DFT results

PET-OMat-S+D3(BJ) (machine-learned potential) run on ordered GaP0.8As0.2 (#82) finished: shear modulus (Hill average) = 48.08 GPa, Young's modulus (Hill average) = 119.7 GPa, elastic constant C11 = 132.3 GPa, elastic constant C12 = 45.44 GPa, elastic constant C13 = 56.15 GPa, elastic constant C33 = 121.9 GPa
MACE-MPA-0 (machine-learned potential) run on Be3O4Zn (#38) (remark: without LO-TO splitting) finished: highest zone-center phonon = 879 cm-1
EAM (force field) run on FeCoNi (Imm2) (remark: without LO-TO splitting) finished: highest zone-center phonon = 265 cm-1
BLYP run on AlAsScV (#31), (100) facet, 5.6 Å thick film (remark: doubtful: it includes the strain energy of another functional's geometry) finished: surface energy = 0.61 J/m2